{"formula": "manganese ruthenium nitride Mn₂Ru₆N", "sg": "P3̄m1", "xc": "r²SCAN", "heat of formation [eV/atom]": -0.13}
{"formula": "CaAl4As4", "sg": "P-3m1", "xc": "a learned potential, at 300 K with vibrations, on a structure that the potential relaxed and DFT didn't", "volume at 300 K from a machine-learned potential including vibrational effects [A^3/atom]": 23.07}
{"formula": "Ca2PtInGaAs3", "sg": "P-3m1", "case": "(10-15) surface", "xc": "r2SCAN+rVV10", "E_vac − EF [eV]": 3.91}
{"formula": "ZrNb₈ intermetallic", "sg": "P3̄1m", "xc": "r²SCAN", "modulus of elasticity in shear [GPa]": 15, "modulus of elasticity [GPa]": 43}
{"formula": "hafnium titanium oxide Hf₇TiO₁₆", "sg": "P1̄", "xc": "HSE", "computed E_gap [eV]": 4.67}
{"formula": "MoSi2", "sg": "Cccm", "xc": "HSE", "computed minimum direct band gap [eV]": 0.35}
{"formula": "barium copper oxide BaCu₆O₄", "sg": "P2₁/c", "case": "temperature: 300", "xc": "Boltzmann equation in PET-MAD, on a structure that the potential relaxed and DFT didn't", "proportion of lattice thermal conductivity due to interband phonon tunnelling at 300 K (Boltzmann transport, machine-learned interatomic potential) [%]": 62.60, "4ph share of the total scattering rate of heat-carrying phonons at 300 K (phonon BTE with an ML potential) [%]": 20.8, "Λ50 at 300 K (phonon BTE, MLIP) [nm]": 1.6, "300 K lattice thermal conductivity (LTC) along a from the Peierls–Boltzmann equation using a machine-learned potential [W/m·K]": 0.54, "MLIP-BTE κl ∥ b at 300 K [W/m·K]": 0.60, "c-axis lattice thermal conductivity at 300 K from the Boltzmann transport equation with a machine-learned potential [W/m·K]": 0.61}
{"formula": "chromium titanium oxide CrTiO₃", "sg": "Cc", "case": "double counting: following, bands: r2scan, kelvin: 600, wavelength: 633", "xc": "r2SCAN+DMFT at 600 K with no U on the anions", "remark": "as a metal, which may be false", "energy gap of the paramagnetic state in the DFT+DMFT calculation of optical properties [eV]": 0.0, "reflectivity at 633 nm (DMFT) [%]": 18, "DMFT-calculated linear absorption coefficient for 633 nm light [per μm]": 18.3, "DMFT optical spectral weight below 0.5 eV relative to band theory [%]": 49, "DMFT-calculated solar-weighted absorptance of the optically smooth metal [%]": 75, "DMFT-calculated visible light transmission (VLT) through a 10 nm metal layer [%]": 72}